1. mono-H-terminated Si(100)-(2×1) (one H bonded to each dimer atom), etch step H2O2(g) → H2O (near the surface, with no covalent bond to it) + O (on the site's own Si and its neighbour Si), with the surface's Si-Si (the named bond) parted (the first reaction of H2O2 near the Si-Si dimer bond of (*Si)2(*SiH)Si(OH)), simulation cell with a 1.18 nm² cross-section parallel to the surface: r²SCAN+rVV10 (remark: this method missed its lab check on barriers; another bond may react more easily) activation barrier (from the adsorbed state) 0.61 eV, transition-state energy (relative to the separated reactants) 0.19 eV, reverse barrier 5.99 eV
2. α-cristobalite SiO2(101) terminated by 4.9 non-geminal single silanol groups per nm², reaction O-SiMe3* + OH → O-SiMe2(OH)* + Me (ligand's substitution by a radical; following O-H* + SiMe3(NMe2) → O-SiMe3* + HNMe2; the grafted Si is bonded to one O of the surface), cell cross-section 1.63 nm² parallel to the surface: ωB97M-V//r²SCAN+rVV10 (remark: not checked against measurements; a barrierless path may exist; other bonds change too) activation barrier (from an intermediate) 1.45 eV, transition-state energy (relative to the separated reactants) 0.12 eV, reverse barrier (from an intermediate) 2.05 eV
3. Si0.5Ge0.5(100) 2×1 with a single H bonded to each dimer atom, etch step (*Ge)GeF3 + HF(g) → *GeH + GeF4(g) (HF breaking the last Ge-Ge back bond; once the site has reacted with 2 HF), simulation cell with a 1.22 nm² cross-section parallel to the surface: ωB97M-V//r²SCAN+rVV10 with a CCSD(T) cluster correction (remark: r2SCAN+rVV10 missed its lab check on barriers; a lower path may exist; one random arrangement of the alloy) activation barrier (from the adsorbed state) 2.50 eV, transition-state energy (relative to the separated reactants) 2.14 eV, reverse barrier (from the adsorbed products) 2.14 eV
4. bare monoclinic HfO2(-111), etch step PF3(g) → F (on 1 Hf) + PF2 (on 2 Hf and 1 O) (PF3 breaking its P-F bond), 1.31 nm² cell: r²SCAN+rVV10 (remark: not checked against measurements; the path starts from an adduct; the saddle covers only a later part of the step) activation barrier (from the adsorbed state) 0.07 eV, transition-state energy (relative to the separated reactants) -1.42 eV, overall barrier (largest rise from any state to a later one) 0.07 eV
5. β-Si3N4(0001) surface with 6.0 NH2/nm² and 6.0 NH/nm², reaction Hf-N-H* + AlCl3 → Hf-N-AlCl2* + HCl (next cycle's ligand exchange; following N-H* + HfCl4 → N-HfCl3* + HCl and then N-HfCl3* + NH3 → N-HfCl2(NH2)* + HCl and then N-HfCl2(NH2)* + NH3 → N-HfCl(NH2)2* + HCl and then N-HfCl(NH2)2* + NH3 → N-Hf(NH2)3* + HCl; the grafted Hf is bonded to one N and two NH2 of the surface), cell cross-section 1.50 nm² parallel to the surface: ωB97M-V//r²SCAN+rVV10 (remark: r2SCAN+rVV10 missed its lab check on barriers; the saddle may be that of another motion) activation barrier (from the adsorbed state) 1.28 eV, transition-state energy (relative to the separated reactants) -2.00 eV, reverse barrier (from an intermediate) 0.48 eV, overall barrier (largest rise from any state to a later one, desorption included) 1.72 eV
6. otherwise clean Ge(001)-2×1 with an in-plane strain of +1.5%, reaction H* + H* → H2(g) (recombinative desorption) at the two atoms of one dimer (Ge-H and Ge-H), cell cross-section 2.64 nm² parallel to the surface: r²SCAN+rVV10 (remark: this method missed its lab check on barriers) activation barrier 1.95 eV, reverse barrier (from the adsorbed products) 0.76 eV
7. amorphous phase of Hf2Si2O5N2, reaction Hf-N + NH3 → Hf-NH2 + H-N of one molecule with one Hf-N bond, at one 2.01 Å bond picked for a low transition state and for a low product, with the attacked Hf bonded to 4 O and 2 N, and the leaving N to 2 Si and 1 Hf at angles of 121° and 138° to the bond: r²SCAN+rVV10 (remark: barely checked against measurements; a learned potential made the glass; other bonds change too; probably about 0.2 eV too low, to judge by coupled cluster on molecules; the search is unsure in glasses with a metal; includes the molecule's move from another atom, where it may react more easily; the attacked bond doesn't fully break; a higher saddle may lie on the way) activation barrier (from the molecule's lowest state beside the bond) 1.17 eV
8. Mo(110) (clean surface), reaction MoO2Cl2 → MoOCl2* + O* at a full inhibitor layer of butylphosphonic acid (bound by BuPO3H2 → PC4H10O3* + ½ H2; 5.9 per nm²), cell footprint 1.54 nm²: rev-vdW-DF2//r²SCAN+rVV10 (remark: not checked against measurements; a structure isn't fully relaxed; from a constrained structure, not a true saddle; its electronic state is in doubt; the adsorbed precursor is ionized, so this holds only at about one per cell; the inhibitors move aside, over an unknown barrier) activation barrier (from the adsorbed state) 5.47 eV
9. amorphous Ta2O5 at a coverage of 4.7 OH/nm² after conversion of one O-H* site to O-Ru(CO)3(tmm·H)* by Ru(tmm)(CO)3 with no gaseous byproduct, reaction Ru(CO)3(tmm·H)* + H2 → RuH(CO)3(tmm·H)* + H* (with that H on an atom that held the fragment, and then RuC7H8O3 leaves to the gas), cell footprint 1.27 nm²: HSE06-D3(BJ)//r²SCAN+rVV10 (remark: not checked against measurements; one patch of a glass that a learned potential made; the slab has a lower form) activation barrier (from the adsorbed state) 1.07 eV, transition-state energy (relative to the separated reactants) 0.75 eV, reaction energy (from the separated reactants to the adsorbed products) -1.05 eV, reaction energy (from the separated reactants to the separated products) 0.22 eV, desorption energy of the gaseous product 1.27 eV
10. amorphous Al2O3 with 7.2×10¹⁴ OH/cm², reaction ethanedithiol → C2H5S2* + H* (by S-H scission; ethanedithiol = 1,2-ethanedithiol), cell footprint 1.11 nm²: ωB97M-V//r²SCAN+rVV10 (remark: r2SCAN+rVV10 missed its lab check on barriers; one patch of a glass that a learned potential made; the slab has a lower form) activation barrier (from the adsorbed state) 0.80 eV, transition-state energy (relative to the separated reactants) -0.17 eV
11. amorphous TiO2 with 4.1×10¹⁴ OH/cm², reaction HfCl4 → HfCl3* + Cl*, cell footprint 1.46 nm²: r²SCAN+rVV10 (remark: this method missed its lab check on barriers; one patch of a glass that a learned potential made) activation barrier (from the adsorbed state) 0.57 eV, transition-state energy (relative to the separated reactants) -1.54 eV
12. otherwise hydrogen-terminated 4H-SiC(0001) surface with steps one bilayer high, reaction N2(g) → N2* (addition to dangling bonds; one N atom bonds to each site) at an atom of a step's edge and a top atom bonded to it (bare C and bare Si), cell cross-section 2.62 nm² parallel to the surface: rev-vdW-DF2//r²SCAN+rVV10 (remark: r2SCAN+rVV10 missed its lab check on barriers) activation barrier (from the adsorbed state) 1.06 eV, transition-state energy (relative to the separated reactants) 0.87 eV, reverse barrier 0.10 eV, overall barrier (largest rise from any state to a later one) 1.06 eV
13. phosphosilicate glass with one P to eight Si (modelled as Si32P4O74), reaction P-O + NH3 → P-NH2 + H-O of one molecule with one P-O bond, at one 1.56 Å bond picked as typical, with the attacked P bonded to 4 O, and the leaving O to 1 P and 1 Si at an angle of 143° to the bond: r²SCAN+rVV10 (remark: barely checked against measurements; the glass is a bond-switching model; other bonds change too; probably about 0.2 eV too low, to judge by coupled cluster on molecules; the highest of 2 saddles; the H passes by way of another atom; includes the molecule's move from another atom, where it may react more easily; a higher saddle may lie on the way) activation barrier (from the molecule's lowest state beside the bond) 2.07 eV